Relaxed structures from a DFT study of Al(C2H5)3 adsorbed on Al/Co-terminated CoAl(110) precovered with 17.6 Co per nm²

They can include metastable forms and reference structures, such as a clean host or a free molecule. Learned potentials proposed many of the starting structures, and made any amorphous part.

A slab (Al33C6Co48H15, net moment 31.5 μB), relaxed in rev-vdW-DF2 with the first 32 atoms held:
102
Lattice="9.8332 0 0 -3.2777 9.2708 0 0 0 27.5" pbc="T T F"
Al 0 0 6
Co 2.458 0 6
Al 4.917 0 6
Co 7.375 0 6
Co -0.819 2.318 6
Al 1.639 2.318 6
Co 4.097 2.318 6
Al 6.555 2.318 6
Al -1.639 4.635 6
Co 0.819 4.635 6
Al 3.278 4.635 6
Co 5.736 4.635 6
Co -2.458 6.953 6
Al 0 6.953 6
Co 2.458 6.953 6
Al 4.917 6.953 6
Co 0.819 1.159 8.007
Al 3.278 1.159 8.007
Co 5.736 1.159 8.007
Al 8.194 1.159 8.007
Al 0 3.477 8.007
Co 2.458 3.477 8.007
Al 4.917 3.477 8.007
Co 7.375 3.477 8.007
Co -0.819 5.794 8.007
Al 1.639 5.794 8.007
Co 4.097 5.794 8.007
Al 6.555 5.794 8.007
Al -1.639 8.112 8.007
Co 0.819 8.112 8.007
Al 3.278 8.112 8.007
Co 5.736 8.112 8.007
Al 0.002 0.005 9.989
Co 2.46 0.002 10.007
Al 4.919 0.007 10.01
Co 7.375 0.003 10.007
Co -0.818 2.319 10.01
Al 1.644 2.327 10.015
Co 4.102 2.325 10.025
Al 6.553 2.324 10.021
Co 0.816 4.636 10.012
Al 3.277 4.632 10.022
Co 5.734 4.631 10.031
Al 8.188 4.636 10.019
Al -0.006 6.947 10.011
Al 4.91 6.941 10.017
Co 2.453 6.951 10.017
Co 7.369 6.95 10.011
Co 0.808 1.156 12.024
Al 3.269 1.159 12.013
Al 8.178 1.167 12.02
Al -0.01 3.486 12.023
Al 1.632 5.783 12.037
Al -1.634 8.111 12.007
Co 0.821 8.111 12.029
Al 3.288 8.118 12.011
Co 5.751 8.138 11.992
Co 5.73 1.177 12.065
Co 2.467 3.495 12.077
Al 4.915 3.503 12.106
Co 7.364 3.486 12.067
Co -0.838 5.788 12.058
Co 4.073 5.769 12.062
Al 6.539 5.797 12.063
Co 1.599 2.283 13.949
Co 4.935 7.019 13.922
Co 7.354 0.009 13.987
Co 9.809 0.003 13.958
Co -0.795 2.292 13.963
Co 4.052 2.251 13.98
Co 6.528 2.323 14.014
Co 0.764 4.637 13.987
Co 8.168 4.649 14.044
Co -2.444 7.025 13.977
Co 0.012 6.964 13.972
Co 2.444 6.998 13.97
Co 1.621 9.245 13.981
Co -0.829 9.262 13.991
Co 3.231 4.594 14.148
Co 5.731 4.744 14.142
C 6.876 4.364 15.791
H 8.012 4.548 15.837
H 6.911 2.117 15.901
Al 3.779 6.218 15.91
H 3.155 3.289 15.999
H 0.904 4.224 16.408
C 3.082 4.308 16.434
H 6.511 5.2 16.415
C 6.627 3.032 16.502
H 5.577 2.909 16.797
H 4.817 9.072 16.802
C 1.717 4.474 17.115
H 3.9 4.299 17.186
H 3.119 9.03 17.304
H 7.258 2.922 17.404
H 1.524 5.506 17.454
C 4.184 7.143 17.622
C 4.128 8.674 17.567
H 5.193 6.811 17.933
H 1.614 3.809 17.989
H 3.491 6.756 18.39
H 4.404 9.136 18.53

A slab (Al33C6Co48H15, net moment 31.6 μB), relaxed in rev-vdW-DF2 with the first 32 atoms held:
102
Lattice="9.8332 0 0 -3.2777 9.2708 0 0 0 27.5" pbc="T T F"
Al 0 0 6
Co 2.458 0 6
Al 4.917 0 6
Co 7.375 0 6
Co -0.819 2.318 6
Al 1.639 2.318 6
Co 4.097 2.318 6
Al 6.555 2.318 6
Al -1.639 4.635 6
Co 0.819 4.635 6
Al 3.278 4.635 6
Co 5.736 4.635 6
Co -2.458 6.953 6
Al 0 6.953 6
Co 2.458 6.953 6
Al 4.917 6.953 6
Co 0.819 1.159 8.007
Al 3.278 1.159 8.007
Co 5.736 1.159 8.007
Al 8.194 1.159 8.007
Al 0 3.477 8.007
Co 2.458 3.477 8.007
Al 4.917 3.477 8.007
Co 7.375 3.477 8.007
Co -0.819 5.794 8.007
Al 1.639 5.794 8.007
Co 4.097 5.794 8.007
Al 6.555 5.794 8.007
Al -1.639 8.112 8.007
Co 0.819 8.112 8.007
Al 3.278 8.112 8.007
Co 5.736 8.112 8.007
Co -0.814 2.317 10.016
Al 1.642 2.313 10.011
Co 4.096 2.312 10.017
Al 6.56 2.314 9.998
Al -1.629 4.641 10.011
Co 0.825 4.634 10.016
Al 3.276 4.636 10.007
Co 5.733 4.633 10.003
Co -2.453 6.96 10.013
Al 0.001 6.955 10.03
Co 2.456 6.955 10.022
Al 4.915 6.956 10.003
Al -3.272 9.269 10.013
Co -0.818 9.269 10.023
Al 1.634 9.262 10.02
Co 4.094 9.266 10.021
Co 0.831 1.147 12.049
Al 8.208 1.145 12.023
Co 5.749 1.161 12.027
Al 0.003 3.476 12.026
Co 2.463 3.474 12.042
Al 4.925 3.479 12.006
Co 7.382 3.463 12.027
Al 1.632 5.8 12.043
Co 4.095 5.804 12.036
Al 6.554 5.772 11.978
Co 5.749 8.096 12.034
Al 3.28 1.143 12.051
Co -0.812 5.801 12.068
Al -1.609 8.117 12.081
Co 0.819 8.1 12.097
Al 3.278 8.105 12.059
Co 7.368 6.854 13.932
Co 7.43 -0.001 14.01
Co 5.003 0.072 13.956
Co -0.794 2.278 13.981
Co 1.661 2.334 13.965
Co 4.152 2.346 13.963
Co 6.594 2.31 13.975
Co 0.839 4.601 13.975
Co 3.332 4.608 13.956
Co 5.762 4.626 13.973
Co 8.193 4.583 13.971
Co 4.943 6.951 13.977
Co 6.559 9.217 14.001
Co 2.473 6.883 14.05
Co 2.499 0.069 14.172
Co 0.015 6.925 14.158
C 1.248 6.764 15.814
H 2.411 6.833 15.792
Al -1.787 8.001 15.871
H 3.697 0.975 16.018
H 1.627 2.396 16.245
H 1.174 4.588 16.171
C 2.724 0.506 16.272
H 1.026 7.687 16.376
C 0.95 5.542 16.693
C 1.806 1.541 16.927
H -0.108 5.504 16.987
H -0.236 9.036 17.04
H 0.809 1.14 17.175
H 1.568 5.54 17.611
H 7.273 6.312 17.554
C -2.391 7.399 17.663
H 2.253 1.953 17.85
H 6.431 7.829 17.791
H -0.521 7.254 18.809
C -1.529 7.69 18.898
H -1.403 8.77 19.066
H -1.977 7.273 19.815

A slab (Al33C6Co48H15, net moment 31.5 μB), relaxed in rev-vdW-DF2 with the first 32 atoms held:
102
Lattice="9.8332 0 0 -3.2777 9.2708 0 0 0 27.5" pbc="T T F"
Al 0 0 6
Co 2.458 0 6
Al 4.917 0 6
Co 7.375 0 6
Co -0.819 2.318 6
Al 1.639 2.318 6
Co 4.097 2.318 6
Al 6.555 2.318 6
Al -1.639 4.635 6
Co 0.819 4.635 6
Al 3.278 4.635 6
Co 5.736 4.635 6
Co -2.458 6.953 6
Al 0 6.953 6
Co 2.458 6.953 6
Al 4.917 6.953 6
Co 0.819 1.159 8.007
Al 3.278 1.159 8.007
Co 5.736 1.159 8.007
Al 8.194 1.159 8.007
Al 0 3.477 8.007
Co 2.458 3.477 8.007
Al 4.917 3.477 8.007
Co 7.375 3.477 8.007
Co -0.819 5.794 8.007
Al 1.639 5.794 8.007
Co 4.097 5.794 8.007
Al 6.555 5.794 8.007
Al -1.639 8.112 8.007
Co 0.819 8.112 8.007
Al 3.278 8.112 8.007
Co 5.736 8.112 8.007
Al 0.001 0.001 10.021
Co 7.377 0.003 10.03
Al 1.634 2.31 10.012
Co 4.097 2.318 10.006
Al 6.559 2.314 10.017
Co 9.012 2.311 10.021
Co 0.817 4.635 10.01
Al 3.274 4.632 9.988
Co 5.735 4.635 10.007
Al 8.19 4.628 10.012
Co -2.454 6.953 10.022
Al 0.004 6.957 10.014
Co 2.462 6.958 10.018
Al 4.922 6.965 10.017
Co -0.817 9.267 10.014
Al 1.645 9.27 10.017
Al 3.289 1.164 12.009
Al 0.005 3.474 12.014
Co 2.471 3.484 12.02
Al 4.939 3.469 12.02
Co -0.824 5.791 12.038
Al 1.635 5.798 12.017
Co 4.079 5.768 11.989
Al 6.542 5.781 12.023
Al -1.64 8.11 12.047
Co 0.814 1.141 12.067
Al 8.196 1.142 12.09
Co 5.746 1.154 12.056
Co 7.376 3.455 12.058
Co 0.836 8.122 12.066
Al 3.302 8.117 12.077
Co 5.757 8.134 12.062
Co 1.687 2.356 13.943
Co 4.897 6.867 13.915
Co 4.091 2.346 13.961
Co 6.59 2.273 14.04
Co -0.75 2.355 13.981
Co -1.623 4.627 13.984
Co 0.829 4.635 13.992
Co 3.303 4.63 13.958
Co 5.766 4.589 14.009
Co -0.01 6.923 13.971
Co 2.462 6.894 13.995
Co 7.364 6.882 13.998
Co 1.682 9.243 14.015
Co -0.726 9.27 13.952
Co 0.11 0.024 14.121
Co 4.182 9.228 14.15
H 1.551 0.404 15.81
C 6.718 0.935 15.782
H 6.469 2.069 15.792
H 4.606 0.168 15.929
Al 5.702 7.934 15.91
C 0.673 0.027 16.393
H 7.608 0.943 16.435
C 5.558 0.264 16.527
H -0.14 2.027 16.72
H 2.546 8.523 16.862
H -2.137 8.477 16.978
H 5.908 5.113 17.172
C 0.204 1.162 17.311
H 5.24 0.858 17.404
H 4.054 6.802 17.512
C 5.108 7.108 17.614
H 9.208 0.856 17.969
H 1.022 1.513 17.962
C 5.971 5.882 17.961
H 7.038 6.141 18.068
H 5.147 7.85 18.431
H 5.656 5.412 18.907

A slab (Al33C6Co48H15, net moment 31.9 μB), relaxed in rev-vdW-DF2 with the first 32 atoms held:
102
Lattice="9.8332 0 0 -3.2777 9.2708 0 0 0 27.5" pbc="T T F"
Al 0 0 6
Co 2.458 0 6
Al 4.917 0 6
Co 7.375 0 6
Co -0.819 2.318 6
Al 1.639 2.318 6
Co 4.097 2.318 6
Al 6.555 2.318 6
Al -1.639 4.635 6
Co 0.819 4.635 6
Al 3.278 4.635 6
Co 5.736 4.635 6
Co -2.458 6.953 6
Al 0 6.953 6
Co 2.458 6.953 6
Al 4.917 6.953 6
Co 0.819 1.159 8.007
Al 3.278 1.159 8.007
Co 5.736 1.159 8.007
Al 8.194 1.159 8.007
Al 0 3.477 8.007
Co 2.458 3.477 8.007
Al 4.917 3.477 8.007
Co 7.375 3.477 8.007
Co -0.819 5.794 8.007
Al 1.639 5.794 8.007
Co 4.097 5.794 8.007
Al 6.555 5.794 8.007
Al -1.639 8.112 8.007
Co 0.819 8.112 8.007
Al 3.278 8.112 8.007
Co 5.736 8.112 8.007
Al 0 0.003 10.002
Co 2.463 0.008 10.019
Al 4.915 0.004 10.029
Co 7.372 0.001 10.017
Al 1.643 2.319 10.014
Co 4.096 2.317 10.028
Al 6.545 2.311 10.024
Co 9.01 2.318 10.012
Co 0.82 4.637 10.013
Al 3.279 4.633 10.016
Co 5.731 4.63 10.017
Al 8.193 4.634 9.999
Al 0.006 6.962 10.014
Co 2.461 6.954 10.014
Al 4.912 6.951 10.008
Co 7.373 6.951 10.002
Co 0.825 1.156 12.037
Al 8.191 1.169 12.02
Al 0.004 3.47 12.016
Co 7.378 3.486 12.036
Co -0.821 5.785 12.029
Al 1.634 5.796 12.017
Al 6.555 5.801 12.006
Al -1.646 8.098 11.989
Al 3.265 8.124 12.033
Co 5.73 8.119 12.032
Co 5.712 1.149 12.105
Al 3.295 1.172 12.088
Co 2.462 3.474 12.059
Al 4.912 3.468 12.065
Co 4.093 5.793 12.054
Co 0.82 8.133 12.081
Co 7.417 0.02 13.967
Co -0.788 2.32 13.996
Co 1.645 2.263 13.993
Co 6.61 2.353 13.973
Co -1.613 4.633 13.978
Co 0.827 4.601 13.969
Co 3.296 4.662 13.993
Co 5.794 4.681 13.966
Co -0.011 6.906 13.966
Co 2.481 6.912 13.96
Co -2.45 6.951 13.977
Co 4.938 6.979 13.968
Co -0.855 9.198 13.956
Co -3.27 9.262 13.97
Co 4.12 2.385 14.194
Co 1.653 9.204 14.154
H 2.421 8.248 15.739
Al 3.5 0.865 16.006
H 5.311 3.394 16.104
H 3.273 4.899 16.052
C 4.302 2.95 16.22
C 1.846 8.913 16.453
C 3.325 4.012 16.73
H -2.411 8.412 16.704
H 6.733 1.093 16.799
H 2.297 3.634 16.833
H 1.258 8.16 17.01
H 4.511 2.262 17.078
C 6.176 0.315 17.347
H 1.389 1.528 17.326
C 2.151 0.742 17.469
C -1.815 8.648 17.603
H 3.646 4.426 17.704
H -1.091 7.825 17.725
H 3.64 8.858 17.718
H 5.719 0.792 18.23
H 2.676 0.994 18.412
H -2.499 8.611 18.467

A slab (Al33C6Co48H15, net moment 30.8 μB), relaxed in rev-vdW-DF2 with the first 32 atoms held:
102
Lattice="9.8332 0 0 -3.2777 9.2708 0 0 0 27.5" pbc="T T F"
Al 0 0 6
Co 2.458 0 6
Al 4.917 0 6
Co 7.375 0 6
Co -0.819 2.318 6
Al 1.639 2.318 6
Co 4.097 2.318 6
Al 6.555 2.318 6
Al -1.639 4.635 6
Co 0.819 4.635 6
Al 3.278 4.635 6
Co 5.736 4.635 6
Co -2.458 6.953 6
Al 0 6.953 6
Co 2.458 6.953 6
Al 4.917 6.953 6
Co 0.819 1.159 8.007
Al 3.278 1.159 8.007
Co 5.736 1.159 8.007
Al 8.194 1.159 8.007
Al 0 3.477 8.007
Co 2.458 3.477 8.007
Al 4.917 3.477 8.007
Co 7.375 3.477 8.007
Co -0.819 5.794 8.007
Al 1.639 5.794 8.007
Co 4.097 5.794 8.007
Al 6.555 5.794 8.007
Al -1.639 8.112 8.007
Co 0.819 8.112 8.007
Al 3.278 8.112 8.007
Co 5.736 8.112 8.007
Al 0.006 0.01 10.019
Co 2.456 0.002 10.019
Co -0.816 2.325 10.021
Al 1.633 2.32 10.021
Co 4.091 2.316 10.01
Al 6.548 2.308 9.983
Co 0.822 4.637 10.03
Al 3.271 4.639 10.011
Co 5.735 4.635 10.005
Al -1.628 4.65 10.016
Co 2.453 6.948 10.019
Al 4.911 6.949 10.005
Co -2.461 6.963 10.024
Al -0.002 6.955 10.024
Al 1.632 9.268 10.006
Co 4.098 9.266 10.008
Al 3.26 1.17 12.046
Co 5.722 1.161 12.024
Al 8.194 1.153 12.008
Co 7.355 3.44 11.966
Co 2.452 3.488 12.047
Al 4.908 3.487 12.008
Co 4.074 5.794 12.048
Al 6.548 5.781 12.018
Co 0.813 8.13 12.045
Al 3.266 8.116 12.013
Co 5.73 8.104 12.034
Co 0.826 1.189 12.079
Al -0.002 3.516 12.091
Co -0.817 5.833 12.062
Al 1.595 5.797 12.094
Al -1.634 8.128 12.07
Co 6.515 2.353 13.945
Co 8.038 4.565 13.899
Co 7.345 0.017 13.976
Co 2.319 0.135 14.043
Co 4.923 0.071 13.969
Co 8.928 2.297 13.979
Co 4.091 2.378 13.958
Co 1.586 2.456 14.041
Co 3.221 4.697 13.986
Co 5.65 4.662 14.004
Co 7.31 6.918 13.998
Co 2.461 6.998 13.981
Co 4.89 6.974 13.979
Co 6.478 9.254 13.971
Co 0.024 7.19 14.131
Co 0.661 4.738 14.206
H 2.486 0.137 15.752
H 1.681 2.612 15.797
C 1.308 3.709 15.848
Al -0.998 5.752 15.786
C -0.24 8.382 15.829
H 1.809 9.263 16.006
H 3.346 4.559 16.111
H 0.407 3.564 16.471
H -0.956 7.936 16.549
C 1.05 8.695 16.6
C 2.385 4.434 16.665
H 1.557 7.777 16.932
H 2.06 5.442 16.959
H 4.128 0.056 17.486
H 2.648 3.872 17.582
H 6.347 5.694 17.644
C -1.295 5.617 17.738
H 7.092 7.268 17.94
H -1.239 4.547 18.004
C 7.177 6.192 18.168
H -0.472 6.111 18.285
H 7.005 6.074 19.25

A slab (Al33C6Co48H15, net moment 31.6 μB), relaxed in rev-vdW-DF2 with the first 32 atoms held:
102
Lattice="9.8332 0 0 -3.2777 9.2708 0 0 0 27.5" pbc="T T F"
Al 0 0 6
Co 2.458 0 6
Al 4.917 0 6
Co 7.375 0 6
Co -0.819 2.318 6
Al 1.639 2.318 6
Co 4.097 2.318 6
Al 6.555 2.318 6
Al -1.639 4.635 6
Co 0.819 4.635 6
Al 3.278 4.635 6
Co 5.736 4.635 6
Co -2.458 6.953 6
Al 0 6.953 6
Co 2.458 6.953 6
Al 4.917 6.953 6
Co 0.819 1.159 8.007
Al 3.278 1.159 8.007
Co 5.736 1.159 8.007
Al 8.194 1.159 8.007
Al 0 3.477 8.007
Co 2.458 3.477 8.007
Al 4.917 3.477 8.007
Co 7.375 3.477 8.007
Co -0.819 5.794 8.007
Al 1.639 5.794 8.007
Co 4.097 5.794 8.007
Al 6.555 5.794 8.007
Al -1.639 8.112 8.007
Co 0.819 8.112 8.007
Al 3.278 8.112 8.007
Co 5.736 8.112 8.007
Al 0.006 0.005 10.009
Co 2.462 0.002 10.013
Co 7.376 0 10.016
Co -0.821 2.322 10.017
Al 1.642 2.317 10.013
Co 4.1 2.322 10.028
Al 6.552 2.322 10.008
Al -1.64 4.639 10.007
Co 0.818 4.635 10.014
Al 3.281 4.628 10.011
Co 5.733 4.63 10.03
Al 4.921 6.948 10.004
Al 0 6.952 10.01
Co 2.462 6.951 10.015
Co 7.373 6.95 10.018
Al 1.635 9.269 10.002
Co 5.721 1.155 12.006
Al 8.205 1.157 12.023
Al 0.016 3.463 12.035
Co 2.469 3.472 12.048
Co 7.377 3.486 12.025
Co -0.819 5.784 12.048
Al 1.643 5.792 12.018
Co 4.1 5.786 12.028
Al -1.63 8.113 12.013
Co 0.827 8.119 12.042
Al 3.285 8.111 12.025
Co 5.744 8.101 12.028
Co 0.841 1.164 12.056
Al 3.283 1.17 12.056
Al 4.927 3.465 12.13
Al 6.549 5.771 12.064
Co 6.653 2.229 13.92
Co 4.97 6.951 13.948
Co -0.776 2.286 14.004
Co 1.67 2.312 14.036
Co -1.584 4.601 13.979
Co 0.843 4.638 13.989
Co 3.311 4.635 13.95
Co -2.386 6.949 13.977
Co 0.056 6.917 13.971
Co 2.506 6.915 13.983
Co -3.256 9.231 13.965
Co -0.764 9.194 13.975
Co 1.726 9.239 13.97
Co 4.157 9.23 14.004
Co 4.111 2.175 14.174
Co 5.813 4.608 14.193
C 2.89 2.171 15.847
H 1.769 2.499 15.763
H 5.928 5.901 15.835
Al 5.655 2.928 15.973
H 2.396 0.029 16.119
C 5.655 4.98 16.414
H 3.182 3.009 16.511
H 3.52 5.458 16.582
C 2.867 0.874 16.671
H 3.875 0.543 16.953
H 8.293 1.798 17.117
H 6.54 4.864 17.069
C 4.394 5.292 17.236
H 5.957 0.936 17.562
H 2.269 0.998 17.593
C 6.176 2.013 17.654
H 4.529 6.21 17.834
C 7.676 2.209 17.934
H 4.138 4.484 17.941
H 7.947 3.273 18.036
H 5.573 2.385 18.503
H 7.988 1.708 18.866

A slab (Al32Co48, net moment 33 μB), relaxed in rev-vdW-DF2 with the first 32 atoms held:
80
Lattice="9.8332 0 0 -3.2777 9.2708 0 0 0 27.5" pbc="T T F"
Al 0 0 6
Co 2.458 0 6
Al 4.917 0 6
Co 7.375 0 6
Co -0.819 2.318 6
Al 1.639 2.318 6
Co 4.097 2.318 6
Al 6.555 2.318 6
Al -1.639 4.635 6
Co 0.819 4.635 6
Al 3.278 4.635 6
Co 5.736 4.635 6
Co -2.458 6.953 6
Al 0 6.953 6
Co 2.458 6.953 6
Al 4.917 6.953 6
Co 0.819 1.159 8.007
Al 3.278 1.159 8.007
Co 5.736 1.159 8.007
Al 8.194 1.159 8.007
Al 0 3.477 8.007
Co 2.458 3.477 8.007
Al 4.917 3.477 8.007
Co 7.375 3.477 8.007
Co -0.819 5.794 8.007
Al 1.639 5.794 8.007
Co 4.097 5.794 8.007
Al 6.555 5.794 8.007
Al -1.639 8.112 8.007
Co 0.819 8.112 8.007
Al 3.278 8.112 8.007
Co 5.736 8.112 8.007
Al 0 0 10.012
Co 2.458 0 10.016
Al 4.917 0 10.012
Co 7.375 0 10.016
Co -0.82 2.318 10.016
Al 1.639 2.318 10.012
Co 4.097 2.318 10.016
Al 6.555 2.317 10.012
Al -1.639 4.635 10.012
Co 0.819 4.635 10.016
Al 3.278 4.635 10.012
Co 5.736 4.635 10.016
Co -2.458 6.953 10.016
Al 0 6.953 10.012
Co 2.458 6.953 10.016
Al 4.916 6.953 10.012
Co 0.819 1.159 12.049
Al 3.278 1.159 12.033
Al 8.194 1.159 12.033
Al 0 3.477 12.032
Co 2.458 3.476 12.049
Al 4.916 3.476 12.033
Co 7.374 3.477 12.049
Co -0.82 5.794 12.049
Al 1.638 5.794 12.033
Co 4.096 5.794 12.049
Al 6.555 5.794 12.032
Al -1.639 8.112 12.032
Co 0.819 8.113 12.05
Al 3.277 8.112 12.033
Co 5.735 8.112 12.048
Co 5.735 1.159 12.05
Co 7.377 -0.001 14.003
Co -0.817 2.317 14.002
Co 1.641 2.316 13.985
Co 4.1 2.316 14.005
Co 6.557 2.316 13.985
Co -1.638 4.634 13.984
Co 0.822 4.633 14.003
Co 3.279 4.634 13.985
Co 5.738 4.635 14.003
Co -2.457 6.952 14.002
Co 0.001 6.951 13.984
Co 2.46 6.952 14.003
Co 4.918 6.952 13.984
Co -3.277 9.27 13.984
Co -0.817 9.269 14.003
Co 1.64 9.27 13.986
